Calculated properties

1. ordered CuIn0.5Al0.5S2 (No. 121), (100) slab, 8.1 Å slab: DFT-HSE06 valence band maximum below the vacuum level 5.43 eV
2. SrZrSe3 (No. 62), (010) slab, 3.9 Å slab: N12 valence band maximum below the vacuum level 5.81 eV
3. PdAgO2 (No. 12), (100) slab, 17.2 Å slab: WC valence band maximum below the vacuum level 4.03 eV
4. SrThCl6 (No. 148), (10-10) slab, 5.9 Å slab: DFT-PBEsol valence band maximum below the vacuum level 7.49 eV
5. Si2CGe (No. 42), (100) slab, 7.0 Å slab: DFT (LDA) valence band maximum below the vacuum level 5.11 eV
6. Al2S2Se (No. 12), sheet, 1-layer-thick film: DFT (LDA) (remark: doubtful) valence band maximum below the vacuum level 6.01 eV
7. LiAuS2 (No. 12), (010) slab, 12.4 Å slab: DFT-PBEsol valence band maximum below the vacuum level 4.75 eV
8. ordered PbSe0.5Te0.5 (No. 141), (001) slab, 9.4 Å slab: DFT-r2SCAN valence band maximum below the vacuum level 4.57 eV